Computed values

PdBe<sub>4</sub>Zn [F-43m]; PBEsol; resistivity of a square wire of width 8 nm at 300 K 37.4 μΩ cm
CaRuBH [P4/nmm]; PBEsol; resistivity of a square wire of width 8 nm at 300 K 60.1 μΩ cm